Computed values

crystal  system  functional  remark  binding energy of the Ir 4f7/2 photoemission line (zero at the Fermi level, calibrated using one measured line) [eV]  Ir 4f7/2 relative binding energy (substrate line set to zero) [eV]
bare Ir(111)  surface Ir atom (bonded to 9 Ir, and to C of the adsorbate; 0.1 Å above the adsorbate-free surface's top heavy atom; one of 2 alike) beside intact adsorbed CpH, coverage 0.98 per nm²  RPBE ΔSCF on r²SCAN+rVV10 geometries  its lab check passed, but had no case like this  60.49  -0.32